With a learned potential, on a structure that the potential relaxed and DFT didn't, we obtain for the calcium silver silicide Ca5Ag3Si5 in Imm2 a volume after relaxation with a machine-learning interatomic potential instead of DFT of 22.27 A^3/atom, a formation energy from a machine-learning potential on its own relaxed structure without DFT relaxation of -0.378 eV atom⁻¹ and an energy relative to competing phases from a machine-learning potential, on a geometry optimized with the potential but not with DFT of 50 meV atom⁻¹.

Calculations on Pr3Pd6In2 in Im-3m with a learned potential, on a structure that the potential relaxed and DFT didn't yield a volume after relaxation with a machine-learning interatomic potential instead of DFT of 20.49 A^3/atom, a formation energy from a machine-learning potential on its own relaxed structure without DFT relaxation of -0.802 eV atom⁻¹ and an energy relative to competing phases from a machine-learning potential, on a geometry optimized with the potential but not with DFT of 43 meV atom⁻¹.

With a learned potential, on a structure that the potential relaxed and DFT didn't, we obtain for the palladium lead antimonide Pd5Pb2Sb in I4/mcm a volume after relaxation with a machine-learning interatomic potential instead of DFT of 18.18 A^3/atom, a formation energy from a machine-learning potential on its own relaxed structure without DFT relaxation of -0.249 eV atom⁻¹ and an energy relative to competing phases from a machine-learning potential, on a geometry optimized with the potential but not with DFT of 167 meV atom⁻¹.

With a learned potential, on a structure that the potential relaxed and DFT didn't, we obtain for the tungsten technetium aluminum silicide WTc2AlSi in I4mm a volume after relaxation with a machine-learning interatomic potential instead of DFT of 13.92 A^3/atom, a formation energy from a machine-learning potential on its own relaxed structure without DFT relaxation of -0.346 eV atom⁻¹ and an energy relative to competing phases from a machine-learning potential, on a geometry optimized with the potential but not with DFT of 75 meV atom⁻¹.

Calculations on the sodium ruthenium rhodium phosphide Na2Ru3Rh3P5 in Imm2 with a learned potential, on a structure that the potential relaxed and DFT didn't yield a volume after relaxation with a machine-learning interatomic potential instead of DFT of 14.82 A^3/atom, a formation energy from a machine-learning potential on its own relaxed structure without DFT relaxation of -0.621 eV atom⁻¹ and an energy relative to competing phases from a machine-learning potential, on a geometry optimized with the potential but not with DFT of 43 meV atom⁻¹.

Calculations on the iron titanium sulfide FeTi6S8 in Pmma with a learned potential, on a structure that the potential relaxed and DFT didn't yield a volume after relaxation with a machine-learning interatomic potential instead of DFT of 15.49 A^3/atom, a formation energy from a machine-learning potential on its own relaxed structure without DFT relaxation of -1.427 eV atom⁻¹ and an energy relative to competing phases from a machine-learning potential, on a geometry optimized with the potential but not with DFT of 50 meV atom⁻¹.